DFT results

Within DFT (PBEsol), S5 Se1 Zn6 (10-10) [P31m] (film 17.2 angstroms in thickness) is found to have a surface energy σ of 0.47 J/m2.